compound	case	theory	remark	result
amorphous SiO₂ film surface with an areal OH density of 4.1/nm²	HfCl4 adsorbed on a full inhibitor layer of 2,2,6,6-tetramethyl-3,5-heptanedione (enol) (bound by Hthd + OH* → C11H19O2* + H2O; 1.4 per nm²), 1.45 nm² cell	transition-state theory on r²SCAN+rVV10	not checked against measurements; one patch of a glass that a learned potential made; the reference layer relaxed to a lower form; the slab has a lower form; with estimated vibrations	activation energy for molecular desorption from the Arrhenius equation at 250 °C 1.01 eV; log10 of the prefactor of molecular desorption in s⁻¹ at 250 °C 18.2; log10[k_des,mol (s⁻¹)] at 150 °C 6.1; log10[k_des,mol (s⁻¹)] at 250 °C 8.4; log10[k_des,mol (s⁻¹)] at 350 °C 10.0
amorphous Al₂O₃ film surface with an areal OH density of 7.2/nm²	phenol adsorbed, 1.11 nm² cell	transition-state theory on HSE06-D3(BJ)//r²SCAN+rVV10	not checked against measurements; includes a surface proton's move; one patch of a glass that a learned potential made; the slab has a lower form	activation energy for molecular desorption from the Arrhenius equation at 250 °C 1.35 eV; log10[k_des,mol (s⁻¹)] at 150 °C 2.1; log10[k_des,mol (s⁻¹)] at 250 °C 5.2; log10[k_des,mol (s⁻¹)] at 350 °C 7.2; log10[k_des,mol (s⁻¹)] at 450 °C 8.7
clean Ru(0001) surface	tetrakis(dimethylamido)hafnium adsorbed on a full inhibitor layer of pyridine (bound by pyridine → pyridine*; 2.5 per nm²), 1.57 nm² cell	transition-state theory on r²SCAN+rVV10	not checked against measurements; with estimated vibrations	activation energy for molecular desorption from the Arrhenius equation at 250 °C 0.85 eV; log10 of the prefactor of molecular desorption in s⁻¹ at 250 °C 19.1; log10[k_des,mol (s⁻¹)] at 150 °C 9.0; log10[k_des,mol (s⁻¹)] at 250 °C 10.9; log10[k_des,mol (s⁻¹)] at 350 °C 12.2
amorphous Si3N4 with 4.3 NH2 and 4.3 NH per nm²	tetrakis(tert-butoxo)hafnium adsorbed on a full inhibitor layer of acetic acid (bound by AcOH + NH2* → C2H3O2* + NH3; 4.3 per nm²), 1.16 nm² cell	transition-state theory on ωB97M-V//r²SCAN+rVV10	not checked against measurements; crowded by its periodic images; one patch of a glass that a learned potential made; the slab has a lower form; with estimated vibrations	activation energy for molecular desorption from the Arrhenius equation at 250 °C 1.02 eV; log10[k_des,mol (s⁻¹)] at 150 °C 8.7; log10[k_des,mol (s⁻¹)] at 250 °C 11.0; log10[k_des,mol (s⁻¹)] at 350 °C 12.6
W(110), with half a layer of O in threefold hollows (2×1)	tetrakis(dimethylamido)hafnium adsorbed, 1.13 nm² cell	transition-state theory on optB88-vdW//r²SCAN+rVV10	not checked against measurements; the adsorbed molecule has a nearly broken bond	activation energy for molecular desorption from the Arrhenius equation at 250 °C 2.56 eV; log10[k_des,mol (s⁻¹)] at 150 °C -6.4; log10[k_des,mol (s⁻¹)] at 250 °C -0.6; log10[k_des,mol (s⁻¹)] at 350 °C 3.4; log10[k_des,mol (s⁻¹)] at 450 °C 6.2
bare amorphous HfO₂ substrate	MoO2Cl2 adsorbed on a full inhibitor layer of (dimethylamino)trimethylsilane (bound by SiMe3(NMe2) → SiC3H9* + C2H6N*; 0.8 per nm²), 1.19 nm² cell	transition-state theory on optB88-vdW//r²SCAN+rVV10	not checked against measurements; one patch of a glass that a learned potential made; with estimated vibrations	activation energy for molecular desorption from the Arrhenius equation at 400 °C 1.34 eV; log10[k_des,mol (s⁻¹)] at 250 °C 4.1; log10[k_des,mol (s⁻¹)] at 400 °C 7.0; log10[k_des,mol (s⁻¹)] at 550 °C 8.8
bare TiN(100)	diethylzinc adsorbed, 1.16 nm² cell	transition-state theory on r²SCAN+rVV10	not checked against measurements	activation energy for molecular desorption from the Arrhenius equation at 250 °C 1.19 eV; log10 of the prefactor of molecular desorption in s⁻¹ at 250 °C 17.3; log10[k_des,mol (s⁻¹)] at 150 °C 3.1; log10[k_des,mol (s⁻¹)] at 250 °C 5.9; log10[k_des,mol (s⁻¹)] at 350 °C 7.7; log10[k_des,mol (s⁻¹)] at 450 °C 9.0